Computed values

bare silicon (001) surface with a 2×1 reconstruction, band of the bend of GeH bonded to B, Ge and two Si (2 modes per cell) at the reacting site after the step BH3(g) → BH2* + H* (at the two atoms of one dimer (bare Ge and bare Ge)), 2.4 nm² cell | GGA-PBEsol (remark: the product may have lower forms) | intensity-weighted mean harmonic frequency 518 cm^-1
alpha-quartz SiO<sub>2</sub> (space group P3<sub>2</sub>21), nitrogen in an interstitial position, charge 0, C1 symmetry, local vibrational mode: the only one, mainly a stretch of O-N | RPBE at r2SCAN's lattice (remark: its lab check passed, but had no case like this; may lie within the host's longitudinal optical band) | vibrational frequency in the harmonic approximation 1252 cm^-1
beta-Si<sub>3</sub>N<sub>4</sub> (space group P6<sub>3</sub>/m), titanium-hydrogen pair (Ti<sub>Si</sub>–H<sub>i</sub>), charge +1, C1 symmetry, local vibrational mode: the 3rd highest of 4, a bend or wag of H across its bond to N | RPBE at r2SCAN's lattice | vibrational frequency in the harmonic approximation 1186 cm^-1
hydroxylated α-Al2O3(0001), with 5.1 terminal OH and 5.1 bridging OH per nm², band of the bend of OH bonded to three Al (the lower in wavenumber of 2 such; 7 modes per cell), 1.4 nm² cell | rev-vdW-DF2 (remark: such values missed their lab check in r2SCAN+rVV10) | intensity-weighted mean harmonic frequency 661 cm^-1
InGaZnO4 (space group P2/m), Al on Ga's site next to N on O's site, Ga and Zn ordered in rows, charge +2, C1 but nearly Cs symmetry, local vibrational mode: the 3rd highest of 4 found about its light atoms, shared by the defect's Al and N | HSE06 at r2SCAN's lattice (remark: its lab check passed, but had no case like this; the defect has a further local mode, which wasn't calculated) | vibrational frequency in the harmonic approximation 778 cm^-1
hydroxylated monoclinic HfO2(-111), with 2.3 terminal OH and 2.3 bridging OH per nm², band of the skeletal bend at Mo bonded to five C and O (mixed with the skeletal bend at C bonded to Mo and O; skeletal bend at O bonded to C and Hf; the 2nd highest in wavenumber of 3 such; 2 modes per cell) at the reacting site after the step Mo(CO)6 → Mo(CO)5* + CO, 1.3 nm² cell | rev-vdW-DF2 (remark: such values missed their lab check in r2SCAN+rVV10; the product may have lower forms) | intensity-weighted mean harmonic frequency 592 cm^-1
4H-SiC (space group P63mc), interstitial C next to interstitial N, 4H polytype, charge +1, Cs symmetry, local vibrational mode: the highest of 5 | r2SCAN meta-GGA | vibrational frequency in the harmonic approximation 1621 cm^-1 | harmonic frequency with ¹³C substituted for ¹²C at the defect C atom 1583 cm^-1 | harmonic vibrational frequency with carbon-13 substituted for carbon-12 at a neighboring site 1.34 Å from the defect's carbon atom 1604 cm^-1